Computed values

LC-ωPBE-D3(BJ)/SMD//B3LYP-D4 with no outer waters run on reaction [Ga(H2O)6]³⁺ + C3H3NS ⇌ [Ga(C3H3NS)(H2O)5]³⁺ + H2O in aqueous solution, ligand, in any protonation state: thiazole (remark: the same calculation in ωB97M-V/SMD missed its lab check; the method's mean absolute error on like measurements is 8.8 log units) finished: binding constant expressed as log10 K at 25 °C = 3.6
DD-PBE0 on HSE06 geometries run on beta-Si3N4 in P6_3/m, #176, H in an interstitial position neighboring a N-site vacancy, charge -3, spin 1/2, on the N site with 3 Si at a mean 1.74 Å, about Cs symmetry, nucleus: Si with 1 H at 1.57 Å, 3 N at 1.96 to 2.06 Å and 2 Si at 2.38 Å, with the most spin finished: integrated spin magnetization in the atom's Voronoi volume = 0.198 electrons
r2SCAN run on 3C-SiC in F-43m, Cu on C's site finished: Bader charge on Cu for defect charge state q = +3 = -0.33 e, Bader charge on Cu for defect charge state q = +2 = -0.95 e
ωB97M-V//r²SCAN+rVV10 run on AlN(0001), with NH2 on three in four of the top Al atoms and NH3 on the rest, reaction NH2* + butanal → N=C4H8* + H2O, 1.00 nm² cell (remark: r2SCAN+rVV10 missed its lab check on barriers; a higher saddle may lie on the way; a lower path may exist; other bonds change too; the polar slab has an unscreened field) finished: saddle-point energy relative to the isolated reactants = 1.70 eV
LDA run on 4L WSe2 (AbA/BcB/CaC/AbA), stacking read from the bottom up, capitals denote anions, perpendicular displacement field D/ε0, positive from bottom to top, ions clamped, steps taken as upper minus lower vacuum with the bare field's potential drop subtracted (remark: not checked against measurements) finished: ΔV at D/ε_0 = -2 V/nm = -4698.5 mV, ΔV at D/ε_0 = -1 V/nm = -2448.4 mV, ΔV at D/ε_0 = -0.4 V/nm = -1098.4 mV, ΔV at D/ε_0 = 0 V/nm = -198.3 mV, ΔV at D/ε_0 = 0.4 V/nm = 701.8 mV, ΔV at D/ε_0 = 1 V/nm = 2051.7 mV
r²SCAN ΔSCF on r²SCAN+rVV10 geometries run on clean amorphous Al2O3, F atom (bonded to H, and to Al of the surface; donating an H bond to O) of intact adsorbed HF, θ = 0.90 nm⁻² (remark: its lab check passed, but had no case like this; one small patch, and a learned potential made the glass; at best metastable, as a reacted form is lower) finished: F 1s XPS binding energy referred to the vacuum level of the surface before adsorption and calibrated to a single measured peak = 692.58 eV
r2SCAN run on non-crystalline In–Ga–Zn oxide with [In]:[Ga]:[Zn] = 3:1:2, O atom (bonded to 1 In and 2 Ga at 1.81 to 2.21 Å), defect-free quenched configuration #4 (remark: such values missed their lab check; a learned potential made the glass) finished: nuclear quadrupole coupling constant C_Q of ¹⁷O = 5.04 MHz, quadrupolar asymmetry parameter η_Q = 0.54
PW6B95-D3(BJ)//ωB97X-D3(BJ) run on pre-reaction complex for the gas-phase abstraction reaction BBr3 + SiH3 → BBr2 + SiH3Br, doublet state (remark: not checked against measurements) finished: ΔH_298 with respect to the isolated reactants = -60.0 kJ mol⁻¹
rev-vdW-DF2 run on an adlayer of CH3 on Mo(110), 1.12 nm² cell finished: electron work function at a surface coverage of 10.7 nm⁻² = 3.88 eV, mean Bader charge per adsorbate at 10.7 per nm² = -0.45 e
HSE06-D3(BJ)//r²SCAN+rVV10 run on hydroxylated wurtzite ZnO(0001) with 5.6×10¹⁴ cm⁻² bridging OH groups, reaction O-H* + SiH2Cl2 → O-SiH2Cl* + HCl (first ligand exchange), A = 1.08 nm² per surface cell (remark: r2SCAN+rVV10 missed its lab check on barriers; other bonds change too; the polar slab has an unscreened field; the products lie above the transition state; the saddle covers only part of the step) finished: overall reaction barrier, maximum energy rise from any state to a subsequent state, including product desorption = 1.73 eV
r²SCAN+rVV10 run on ZB Al0.75Sc0.25N containing 8.33% gadolinium (cation basis), σ = 0, single SQS configuration, Al32Sc12Gd4N48 (remark: not checked against measurements) finished: lattice constant a = 4.565 angstrom
r²SCAN-D4/SMD//B3LYP-D4 with 12 explicit outer waters run on stepwise complex formation equilibrium [IrCl3(H2O)3] + Cl⁻ ⇌ [IrCl4(H2O)2]⁻ + H2O in aqueous medium (remark: the same calculation in ωB97M-V/SMD missed its lab check; the method's mean absolute error on like measurements is 1.9 log units) finished: binding constant expressed as log10 K at 25 °C = -0.5